HSE06 hybrid DFT predicts that Ga substituting for Hf near the a-HfO2/a-In3GaZn2O8 interface (1.2 Å deep in the a-HfO2 layer measured from interface 2, bonded to 6 O) (remark: one site in one model; involves a charge at which the stack's own anions bond to each other; this method missed its lab check) has a thermodynamic charge-state transition energy (+1/-1) measured from the valence band top of amorphous In3GaZn2O8 of 1.70 eV, an energy from the +1/-1 transition level up to the amorphous In3GaZn2O8 CBM of 0.57 eV, a thermodynamic charge-state transition energy (+1/-1) measured from the valence band top of amorphous HfO2 of 1.65 eV and an energy from the +1/-1 transition level up to the amorphous HfO2 CBM of 3.91 eV.

r2SCAN meta-GGA gives N_O with added H near the a-Al2O3/a-In3GaZn2O8 interface (in the amorphous In3GaZn2O8, 2.4 Å away from interface 1) (remark: one site in one model; a metastable level in HSE06; the glass itself may hold the carrier; includes a wider rearrangement of the stack; the same calculation in HSE06 missed its lab check) a thermodynamic charge-state transition energy (+3/+2) measured from the valence band top of amorphous In3GaZn2O8 of 0.87 eV.